Computed values

According to DFT (PBEsol), Cd₄Ge₄As₇P (R3m) has a volume of 25.2 Å³ per atom. At the PBEsol+DMFT level, a (11-20) surface slab of FeCuSb (thickness ≈ 8 Å, Ag substituted for the outermost Cu) shows a largest lasting moment of a d shell in the paramagnet of 2.259 μB and a largest instantaneous moment of a d shell of 2.572 μB.